We ran SevenNet-l3i5 (machine-learned potential) on trigonal In3Al3P2As4 [No. 156] (remark: without LO-TO splitting) and found that its highest zone-center phonon frequency is 385 cm-1.
We ran r²SCAN on tetragonal Np (neptunium) [No. 129] (biaxially strained by +1.2% in the (001) plane) (remark: without LO-TO splitting) and found that its highest zone-center phonon frequency is 139 cm-1.
When C30H32N2O2 [P-1] (at 3 GPa) is calculated with r2SCAN+D3(BJ) (remark: without LO-TO splitting), the highest zone-center phonon frequency is 3212 cm-1.
When monoclinic MgZnSi2P4O16 [No. 12] is calculated with SevenNet-0 (machine-learned potential) (remark: without LO-TO splitting), the highest zone-center phonon frequency is 1185 cm-1.
When hexagonal AgZrPd2 [No. 194] is calculated with EAM (force field) (remark: without LO-TO splitting), the highest zone-center phonon frequency is 196 cm-1.
We ran PET-OMat-S (machine-learned potential) on Sb4GaAs5 [I-4] (remark: without LO-TO splitting) and found that its highest zone-center phonon frequency is 211 cm-1.
When orthorhombic SrCd2Pt [No. 63] is calculated with PET-OMat-S (machine-learned potential) (remark: without LO-TO splitting), the highest zone-center phonon frequency is 135 cm-1.
We ran GGA-PBEsol on tetragonal ScMnFe2C [No. 123] (remark: doubtful; without LO-TO splitting) and found that its highest zone-center phonon frequency is 686 cm-1.
When tetragonal ScIrCoB2 [No. 119] is calculated with MACE-MPA-0 (machine-learned potential) (remark: without LO-TO splitting), the highest zone-center phonon frequency is 494 cm-1.
We ran GGA-PBEsol on tetragonal Ta3Ti3In2 [No. 107] (remark: without LO-TO splitting) and found that its highest zone-center phonon frequency is 251 cm-1.
When monoclinic CuSnZn2O4 [No. 10] is calculated with MACE-MPA-0 (machine-learned potential) (remark: without LO-TO splitting), the highest zone-center phonon frequency is 620 cm-1.
When tetragonal Lu2NbVO8 [No. 119] is calculated with MACE-MPA-0 (machine-learned potential) (remark: without LO-TO splitting), the highest zone-center phonon frequency is 892 cm-1.
When trigonal NbWS3Se [No. 156] is calculated with GFN1-xTB (tight binding) (remark: doubtful: it relaxed to a cell whose proportions differ from the given one's by over 8%; without LO-TO splitting), the highest zone-center phonon frequency is 412 cm-1.
When rhombohedral CdGe2 [No. 166] is calculated with GGA-PBEsol (remark: without LO-TO splitting), the highest zone-center phonon frequency is 210 cm-1.
We ran PET-OMat-S (machine-learned potential) on monoclinic Ir2Co2NiAl5 [No. 12] (remark: without LO-TO splitting) and found that its highest zone-center phonon frequency is 387 cm-1.
We ran MACE-MPA-0 (machine-learned potential) on trigonal Ni5Cu4Ge2Sb [No. 156] (remark: doubtful: the cells may differ in a second way, such as a distortion that only some of them made, so their differences needn't come from the stated change; without LO-TO splitting) and found that its highest zone-center phonon frequency is 229 cm-1.